| compound | functional | remark | log10 of an upper bound on the high-pressure rate constant in s⁻¹ (200 °C) | log10 of an upper bound on the high-pressure rate constant in s⁻¹ (300 °C) | log10 of an upper bound on the high-pressure rate constant in s⁻¹ (400 °C) |
|---|---|---|---|---|---|
| gas-phase reaction NbCl4I → NbCl4 + I | a collision-limit estimate on ωB97M-V//PBE0-D3(BJ) | not checked against measurements; unsure, as CCSD(T) disagrees | 4.5 | 6.6 | 8.1 |
| gas-phase reaction AsMe2(NCO) → AsMe2 + NCO | a collision-limit estimate on r2SCAN-D4//PBE0-D3(BJ) | not checked against measurements | -17.7 | -11.4 | -7.0 |